Simulation summary

We ran DFT (r2SCAN) on N_C (site 1 of 3) in Ti4MoC5 (R-3m) (1 in 20) and found that its density of states within about 0.4 eV of the Fermi energy is 0.268 states/eV per atom. When HfZrNb2Sn2 (100) (I4mm) (6.0 Å film) is calculated with r²SCAN+SOC, the density of states within about 0.2 eV of the Fermi energy is 1.183 states/eV per atom.